| Crystal | Space group | Case | Functional | Remark | Result |
|---|---|---|---|---|---|
| K3Ca2SbO6 | Fddd | +1.12% shear strain between [001] and [010] | GGA-PBEsol | - | strain energy per atom 0.239 meV per atom; shearing stress (τ) 0.470 GPa |
| In2Ga2AlAs5 | R3m, no. 160 | [11-20] axis strained uniaxially by -0.5% | PET-OMat-S (machine-learned potential) | - | strain energy per atom 0.164 meV per atom; longitudinal stress in uniaxial tension (+) or compression (−) -0.405 GPa |
| CsO3Cl | Pnma | +3.6% biaxial strain in the (001) plane, other dimensions held | PET-OMat-S (machine-learned potential) | - | strain energy per atom 3.799 meV per atom; average of the two in-plane principal stresses (tension taken as positive) 0.625 GPa |
| Au2BrI | Amm2, no. 38 | under biaxial strain of +2% in the (010) plane | PBE+D3(BJ) | doubtful | strain energy per atom 7.046 meV per atom |
| Cd4Se2STe | Pmm2, no. 25 | [100] axis strained uniaxially by -3% | Stillinger-Weber (force field) | - | strain energy per atom 5.946 meV per atom; longitudinal stress in uniaxial tension (+) or compression (−) -2.263 GPa |
| rhombohedral BaTiO3 | R3m | -0.8% biaxial strain in the (0001) plane | DFT-LDA | - | strain energy per atom 1.978 meV per atom; average of the two in-plane principal stresses (tension taken as positive) -3.348 GPa |
| rutile germanium(IV) oxide | - | under biaxial strain of -3% in the (001) plane | GGA-PBEsol | doubtful: it includes the strain energy of another functional's geometry | strain energy per atom 2.098 meV per atom |
| B5N2P3 | Imm2, no. 44 | (010) plane strained biaxially by +3%, remaining dimensions unchanged | GFN1-xTB (tight binding) | - | strain energy per atom 26.82 meV per atom; average of the two in-plane principal stresses (tension taken as positive) 14.19 GPa |
| Sc4InN5 | R-3m, no. 166 | under biaxial strain of +2% in the (0001) plane | MACE-MPA-0 (machine-learned potential) | - | strain energy per atom 12.85 meV per atom; average of the two in-plane principal stresses (tension taken as positive) 8.462 GPa |
| GaIn3O6 | Pm, no. 6 | [100] axis strained uniaxially by +3% | PET-OMat-S (machine-learned potential) | - | strain energy per atom 5.362 meV per atom; longitudinal stress in uniaxial tension (+) or compression (−) 4.380 GPa |
| SbI3Cl8 | P-1, no. 2 | [100] axis strained uniaxially by -0.5% | MACE-MPA-0+D3(BJ) (machine-learned potential) | - | strain energy per atom 0.037 meV per atom; longitudinal stress in uniaxial tension (+) or compression (−) -0.072 GPa |
| Co7Ni | Pmm2, no. 25 | under biaxial strain of +0.75% in the (001) plane | MEAM (force field) | - | strain energy per atom 1.334 meV per atom; average of the two in-plane principal stresses (tension taken as positive) 2.548 GPa |
| CuGaSTe | I212121, no. 24 | under biaxial strain of -2.4% in the (010) plane | PET-OMAD-S (machine-learned potential) | - | strain energy per atom 6.002 meV per atom; average of the two in-plane principal stresses (tension taken as positive) -1.804 GPa |
| WMoS2Se2 | Cm | +0.8% uniaxial strain along [010] | PET-MAD-S 1.6+D3(BJ) (machine-learned potential) | - | strain energy per atom 0.681 meV per atom; longitudinal stress in uniaxial tension (+) or compression (−) 1.480 GPa |
| MgZnO2 | P4/mmm, no. 123 | [110] axis strained uniaxially by -2.4% | PET-OMAD-S+D3(BJ) (machine-learned potential) | - | strain energy per atom 4.183 meV per atom; longitudinal stress in uniaxial tension (+) or compression (−) -6.119 GPa |
| hcp Rh | P63/mmc | -1% uniaxial strain along [0001] | PET-OMAD-S (machine-learned potential) | - | strain energy per atom 1.315 meV per atom; longitudinal stress in uniaxial tension (+) or compression (−) -3.207 GPa |
| 10H-ZnS | P63mc | -1.5% uniaxial strain along [11-20] | Stillinger-Weber (force field) | - | strain energy per atom 0.989 meV per atom; longitudinal stress in uniaxial tension (+) or compression (−) -1.162 GPa |
| cubic perovskite rubidium trifluorocadmate | - | shear strain of +2.25% between the [001] and [110] directions | GGA-PBEsol | - | strain energy per atom 0.445 meV per atom; shearing stress (τ) 0.371 GPa |
| elemental selenium | P3121, no. 152 | under biaxial strain of -2% in the (0001) plane | PBE+D3(BJ) | - | strain energy per atom 2.224 meV per atom; average of the two in-plane principal stresses (tension taken as positive) -0.708 GPa |
| SnSi11 | C222 | +1.6% biaxial strain in the (001) plane, other dimensions held | SevenNet-0 (machine-learned potential) | - | strain energy per atom 4.831 meV per atom; average of the two in-plane principal stresses (tension taken as positive) 2.826 GPa |
| Pb8SeTe7 | C2/m | -1.6% uniaxial strain along [010] | GFN1-xTB (tight binding) | - | strain energy per atom 1.217 meV per atom; longitudinal stress in uniaxial tension (+) or compression (−) -0.778 GPa |
| RbFeCl3 | P63/mmc, no. 194 | under biaxial strain of -1% in the (0001) plane | MACE-MPA-0 (machine-learned potential) | - | strain energy per atom 0.651 meV per atom; average of the two in-plane principal stresses (tension taken as positive) -0.411 GPa |
| Si4CGe3 | Amm2, no. 38 | [010] axis strained uniaxially by +1.6% | GGA-PBEsol | - | strain energy per atom 2.279 meV per atom; longitudinal stress in uniaxial tension (+) or compression (−) 2.461 GPa |
| PtNi3GeSi3 | Pm, no. 6 | (001) plane strained biaxially by +1.6%, remaining dimensions unchanged | SevenNet-0 (machine-learned potential) | - | strain energy per atom 6.970 meV per atom; average of the two in-plane principal stresses (tension taken as positive) 4.983 GPa |
| GaAlP2 | Cm, no. 8 | under biaxial strain of +1% in the (010) plane | GFN1-xTB (tight binding) | - | strain energy per atom 1.915 meV per atom; average of the two in-plane principal stresses (tension taken as positive) 1.389 GPa |
| dicalcium cuprate | Immm, no. 71 | shear strain of +1.2% between the [001] and [100] directions | SevenNet-l3i5 (machine-learned potential) | - | strain energy per atom 0.237 meV per atom; shearing stress (τ) 0.492 GPa |
| FePd2Pt | Pmmm | -1.6% uniaxial strain along [010] | EAM (force field) | - | strain energy per atom 1.235 meV per atom; longitudinal stress in uniaxial tension (+) or compression (−) -1.731 GPa |
| Co3Ni5Si8 | Pm, no. 6 | [001] axis strained uniaxially by -1% | SevenNet-l3i5 (machine-learned potential) | - | strain energy per atom 0.258 meV per atom; longitudinal stress in uniaxial tension (+) or compression (−) -0.668 GPa |
| hafnium zirconate | P-4m2, no. 115 | (001) plane strained biaxially by +4.5%, remaining dimensions unchanged | revPBE | - | strain energy per atom 71.31 meV per atom; average of the two in-plane principal stresses (tension taken as positive) 20.08 GPa |
| Ge2Bi2Te5 | R3m, no. 160 | under biaxial strain of +2% in the (0001) plane | rev-vdW-DF2 | - | strain energy per atom 5.244 meV per atom; average of the two in-plane principal stresses (tension taken as positive) 1.311 GPa |
| TiSnS4 | P3m1, no. 156 | [11-20] axis strained uniaxially by -2.25% | SevenNet-0+D3(BJ) (machine-learned potential) | - | strain energy per atom 3.400 meV per atom; longitudinal stress in uniaxial tension (+) or compression (−) -2.404 GPa |
| Pt3Zn3Sn2 | Pm, no. 6 | shear strain of +1.2% between the [010] and [100] directions | PET-OMat-S (machine-learned potential) | - | strain energy per atom 0.413 meV per atom; shearing stress (τ) 0.586 GPa |